Computed values

We ran r²SCAN+rVV10 on a surface Ru atom (bonded to 3 H and 9 Ru, and to C of the adsorbate; level with the adsorbate-free surface's top heavy atom) beside intact adsorbed C2H2 on Ru(0001) surface with a monolayer of hydrogen adsorbed at fcc hollow sites (coverage 0.99 per nm²) (remark: at best metastable, as a reacted form is lower; a bond of the surface opens) and found that its shortest Ru–H bond is 1.93 angstrom, its longest Ru-H bond distance is 2.05 angstrom, its shortest Ru–Ru bond is 2.58 angstrom, its maximum bond distance r_max(Ru–Ru) is 2.72 angstrom and its ruthenium–carbon bond distance to the adsorbate is 2.57 angstrom.
We ran optB86b-vdW on r²SCAN geometries on Re diffusing by the vacancy mechanism in niobium disilicide [#180] (on Nb's site, paired with a vacancy of Nb) (remark: not checked against measurements) and found that its vacancy–solute binding energy, positive for attraction is 0.34 eV.
We ran G0W0@ωB97X-D3(BJ)//ωB97X-D3(BJ) on gaseous CrOBr (name: bromooxochromium) (remark: not checked against measurements) and found that its vertical ionization energy from occupied level 1 (counted from the HOMO, degenerate levels as one) is 9.5 eV, its vertical ionization energy from occupied level 2 (counted from the HOMO, degenerate levels as one) is 10.7 eV, its vertical ionization energy from occupied level 3 (counted from the HOMO, degenerate levels as one) is 10.8 eV, its vertical ionization energy from occupied level 4 (counted from the HOMO, degenerate levels as one) is 11.0 eV, its vertical ionization energy from occupied level 5 (counted from the HOMO, degenerate levels as one) is 11.5 eV and its vertical ionization energy from occupied level 6 (counted from the HOMO, degenerate levels as one) is 11.9 eV.
We ran PBEsol on the band of the Si-O stretch of OH bonded to Si (mixed with the motion of the slab's own bonds; the lower in wavenumber of 2 such; one mode per cell) at the reacting site before the step O-H* + (O)2Hf(C5H5)(NMe2)* → (O)3Hf(C5H5)* + HNMe2 (earlier: HfCp(NMe2)3 binds at O-H and loses NMe2 as HNMe2, then the grafted group loses NMe2 as HNMe2 to another O-H) on amorphous SiO2 with 4.1 OH per nm² (1.5 nm² cell) (remark: not checked against measurements; one small patch, and a learned potential made the glass; rough, from few k-points) and found that its integrated IR absorption intensity per cell, summed over both in-plane polarisations is 240 km/mol.
When the vacancy–C complex (v_As–C_As) in cubic gallium arsenide (charge -1, spin 1/2, about C1 symmetry, nucleus: Ga with 4 As at 2.45 to 2.48 Å, 4.09 Å from the atom with the most spin) is calculated with DD-PBE0 on HSE06 geometries (remark: this charge is never the stable one), the local spin population from Voronoi analysis is 0.029 electrons.
We ran r2SCAN on a Zn atom (with a share of the trapped electrons; neighbours O at 2.03, 2.06 and 2.06 Å; nearest metal Zn at 2.45 Å; 2.31 Å from the defect) at interstitial H (charge -1; as a hydroxyl; nearest metals Zn at 2.3 Å, Zn at 2.5 Å, Zn at 2.5 Å, Zn at 2.6 Å and Zn at 2.9 Å) in non-crystalline In–Ga–Zn oxide with [In]:[Ga]:[Zn] = 1:1:4 (remark: not checked against measurements; a learned potential made the glass; metals trap two of the electrons, and in HSE06 such forms are almost never as stable as charge +1; includes a lasting rearrangement of the glass; without the cell's charged background, about 0.2 eV higher per unit of positive charge; with the core hole its sign may differ) and found that its initial-state Zn 1s core-level shift (CLS) from the mean Zn binding energy in the defect-free film is 0.94 eV and its Zn 1s BE shift (initial state only, same atom, defective minus pristine) is 0.98 eV.
When the wet-etch step in which H3PO4 in water breaks the Zr-O bond of the ZrO2 cluster model Zr(OH)3-OZr(OH)3 (6 further explicit waters, etchant at 1 mol/L, a path on which the metal first binds the new group) is calculated with PBE0-D3(BJ)/SMD//B3LYP-D4 (remark: this method missed its lab check; the metal has fewer neighbors than in many solids, so may react far more easily than its film; the metal may hold too few waters; ωB97M-V's barriers on metals are below measured ones; forms with a further bridge, which can be much lower, were left out), the effective activation Gibbs energy at 25 °C (maximum rise above the lowest preceding minimum, reactants and off-path minima included) is 56.4 kJ mol⁻¹ and the log10 of the pseudo-first-order Eyring rate constant per bond in s⁻¹ at 25 °C and 1 mol/L etchant is 2.9.
When an Ag-for-Ga substitution (Ag_Ga) in ordered Ga0.25Al0.75P [#215] (an ordered alloy) is calculated with r2SCAN (remark: the spin is unsure), the number of unpaired electrons (q = -1) is 1 and the number of unpaired electrons (q = -2) is 0.0.
We ran RPBE//rev-vdW-DF2 on Al(CH3)2Cl(ads) → Al(CH3)Cl(ads) + CH3(ads) on RuAl(100) (Al termination, F precoverage 13.0 nm⁻²) (1.07 nm² cell) (remark: the barrier may be too high, as the path starts above the reactants' lowest state; the surface itself rearranges; the layer rearranges into a higher form than its reference, and a lower one may exist; it binds differently on the clean surface) and found that its transition-state destabilization relative to the clean surface, both energies referenced to the gas (positive = less stable) is 0.66 eV.
We ran r²SCAN+rVV10 on the reaction Ge2H6(g) + H* → GeH3* + GeH4(g) (exchange with a surface group; the molecule's Ge atom gives one of its own H atoms to the leaving group, and takes the surface's) at a surface Sn atom next to Ge on Ge(001)-2x1:H (2.56 nm² cell) (remark: not checked against measurements; a lower path may exist; the path's product lies well above the lowest) and found that its ΔE‡_rev (adsorbed products) is 0.73 eV.
We ran HSE06 on C on O's site with added H near the interface of amorphous HfO2 on amorphous InGaZnO4 (1.0 Å into the amorphous InGaZnO4 from interface 2) (remark: one site in one model) and found that its total spin moment in charge state -1 is 0.00 μ_B.
We ran transition-state theory with Eckart tunneling on CCSD(T)//ωB97X-D3(BJ) on the gas-phase reaction GaH2(CH3) + H2 → GaH3 + CH4 (remark: the same calculation in ωB97M-V missed its lab check on rates; its basis overbinds saddles with such heavy atoms, so the barrier is probably too low) and found that its log10 k_HPL at 100 °C (k in cm³/molecule/s) is -30.3, its log10 k_HPL at 200 °C (k in cm³/molecule/s) is -26.7, its log10 k_HPL at 300 °C (k in cm³/molecule/s) is -24.2 and its log10 k_HPL at 400 °C (k in cm³/molecule/s) is -22.4.
When the Ge–Ge complex (Ge_Si–Ge_Si) in beta-silicon nitride (net spin 1 μB at charge -1 and 0 μB at charge -2, in a metastable form at charge -2) is calculated with DD-r²SCAN (remark: one charge is never the lowest (negative U); such values missed their lab check), the spectral width of the emission at T = 0 K (h⁺ capture, initial q = -2) is 0.67 eV.
We ran r²SCAN on HSE06 geometries on the Si–S complex (Si_Hf–S_O) in monoclinic hafnia [#14] (charge +1, spin 1/2, on the O site with 4 Hf at a mean 2.20 Å, about C1 symmetry, nucleus: O with 3 Hf at 2.04 to 2.18 Å, 2.74 Å from the atom with the most spin) (remark: this charge is never the stable one) and found that its ¹⁷O nuclear quadrupole coupling e²Qq/h is 1.07 MHz and its local spin population from Voronoi analysis is 0.013 electrons.
When c-CH(SiCl)CHCHCHCH on Ti5Si3(0001) with mixed Si/Ti termination is calculated with r²SCAN+rVV10//rev-vdW-DF2 (remark: the same calculation in rev-vdW-DF2 missed its lab check; run without spin, with rev-vdW-DF2's change with spin added; the program warned about an electronic state; some starts fell apart, so it may be short-lived), the energy of formation from HCl(g), SiH4(g), CH4(g) and H2(g) is 3.57 eV.
We ran HSE06 on r²SCAN geometries on an In atom (bonded to 6 O at 2.09 to 2.35 Å) in amorphous In-Ga-Zn oxide (In:Ga:Zn = 5:1:6) (defect-free, quenched sample 5) (remark: such values missed their lab check, which had only other elements; a learned potential made the glass) and found that its ¹¹⁵In C_Q is -174 MHz.